Simulation summary

Calculations on La6IrO12 (R-3) with AM05+U+SOC yield a net magnetization of 0.13 μB/atom. Calculations on CsTmS2 (R-3m) (+2% (0001) biaxial strain) with r2SCANh yield a net magnetization of 0.50 μB/atom. Calculations on Pt4NiHg (P4/mmm) (on the lattice of Pt4NiZn) with HSE06 yield a net magnetization of 0.31 μB/atom. Calculations on VGaO3 (R3c) with PBEsol yield a net magnetization of 0.40 μB/atom. With PBEsol, we obtain for Fe5GaIn2 (P4/mmm) a net magnetization of 1.33 μB/atom. Calculations on TaNb2MoCo8 (P3m1) (at p = 2.5 GPa) with HSE06 yield a net magnetization of 1.60 μB/atom. Calculations on NaCuMnSe2 (Cm) (+1.6% biaxial strain in the (001) plane) with HSE06 yield a net magnetization of 0.00 μB/atom. Calculations on MnMo7 (P4/mmm) with TASK (remark: doubtful) yield a net magnetization of 0.29 μB/atom. With PBEsol, we obtain for NbNiPt (Pma2) a net magnetization of 0.06 μB/atom. With r²SCAN, we obtain for EuHg (Pm-3m) (CsCl-type starting geometry) a net magnetization of 3.57 μB/atom. Calculations on UAuC2 (P4/nmm) with PBEsol yield a net magnetization of 0.31 μB/atom. Calculations on C32H22CuN8O4S4 (P1) with HSE06+D3(BJ) yield a net magnetization of 0.01 μB/atom.